Calculated properties

We ran DFT-PBEsol on AgCdCuS2SiTe2 [C2, no. 5] (remark: without LO-TO splitting) and found that its ω_max(Γ) is 437 cm-1.
When Ag2In4Zr [P4/mmm, no. 123] is calculated with DFT-PBEsol (remark: without LO-TO splitting), the ω_max(Γ) is 192 cm-1.